First-principles data

SiGe in P3m1, at 4 GPa; Tersoff (force field); lowest optical phonon at the zone centre (negative if imaginary): 86.20 cm⁻¹
Co3Au3PdZn in P4mm; MACE-MPA-0 (machine-learned potential); lowest optical phonon at the zone centre (negative if imaginary): 45.20 cm⁻¹
NbMoCN in P3m1; PET-MAD-S 1.6 (machine-learned potential); lowest optical phonon at the zone centre (negative if imaginary): 153.6 cm⁻¹
Ge4PbC3 in P3m1; GFN1-xTB (tight binding); lowest optical phonon at the zone centre (negative if imaginary): 46.85 cm⁻¹